DFT results

WO3 [P21/c], interstitial Fe
functional: HSE06
remark: a lower state may be missing; a further charge may be stable; a charge may not be stable; this method missed its lab check
most positive stable charge state: 6 e
lowest value of q among the stable charge states: 0.00 e

the reaction RhH(PF3)4* → Rh(PF3)4* + H* on Rh(111) precovered with 5.7 CO per nm², 1.57 nm² cell
functional: harmonic transition-state theory on r²SCAN+rVV10//rev-vdW-DF2
remark: the same calculation in rev-vdW-DF2 missed its lab check on clean surfaces' barriers; the slab's lower magnetic state isn't used; may be too fast, as any rise to the separated fragments isn't counted
base-10 logarithm of the forward reaction rate constant in s⁻¹ at 200 °C: 11.0
base-10 logarithm of the forward reaction rate constant in s⁻¹ at 300 °C: 11.4
base-10 logarithm of the forward reaction rate constant in s⁻¹ at 400 °C: 11.6

clean GaSb(110), recoil ejection of Ga from the surface, Ga sitting 0.77 Å below the top atom, 3-fold coordinated to substrate Sb, one run after a 5.505 eV kick straight out along the normal, lateral cell area 1.58 nm², 0 K
functional: r²SCAN molecular dynamics
outward normal displacement of Ga at t = 121.84 fs: 3.58 Å
outward normal displacement of Ga at t = 143.61 fs: 4.02 Å
outward normal displacement of Ga at t = 173.87 fs: 4.55 Å
outward normal displacement of Ga at t = 208.25 fs: 5.08 Å

Ge [Fd-3m], substitutional As on the Ge site at a perfect screw dislocation, Burgers vector 1/2⟨110⟩, line along ⟨110⟩, core structure: glide set, reconstructed with a double period, one defect per 16.1 Å of line
functional: r2SCAN
remark: this method missed its lab check in Si; the clean core has a lower form, which was corrected for
Eb to the dislocation (Eb > 0 attractive), EF − E_VBM = 0.05 eV: 0.14 eV
Eb to the dislocation (Eb > 0 attractive), EF − E_VBM = 0.15 eV: 0.22 eV

the reaction HCOOH* → HCO* + OH* on Ru(0001) precovered with 1.3 chd per nm², 1.59 nm² cell, chd: 1,3-cyclohexadiene
functional: harmonic transition-state theory on rev-vdW-DF2
remark: this method missed its lab check on clean surfaces' barriers; the search may have missed a lower arrangement of the layer; any barrier to entering the layer is left out
log10(sr) at 300 °C, with sr the reactive sticking coefficient without blocking by the layer: -0.1

gaseous Pt(CH3)3Cp, 10 Pa in N2 diluent (100 Pa)
functional: unimolecular rate theory on PBE0-D3(BJ)
remark: the same calculation in ωB97M-V missed its lab check on main-group rates; faster routes may be missing
common logarithm of the upper bound to the total one-step unimolecular thermal decomposition rate in s⁻¹ at 300 °C: -0.5
common logarithm of the upper bound to the total one-step unimolecular thermal decomposition rate in s⁻¹ at 400 °C: 2.4

α-quartz SiO2 [P3221], Sn_{Si}–As_{Si} complex, charge 0, spin 1/2, about C1 symmetry, nucleus: As with 4 O at 1.74 to 1.83 Å, part of the defect and with the most spin
functional: PBEsol on HSE06 geometries
remark: this charge is never the stable one
arsenic-75 quadrupolar coupling constant CQ: -75.1 MHz
net spin within the atom's Voronoi cell: 0.396 electrons

monoclinic HfO2 [P21/c], Ta_{Hf}–Ca_{Hf} complex, most stable geometry for each charge state
functional: HSE06
remark: not checked against measurements
relaxation volume in charge state -2 with the Fermi level at the valence band maximum: 6.5 Å^3
relaxation volume for q = -2, EF at the CBM: 6.4 Å^3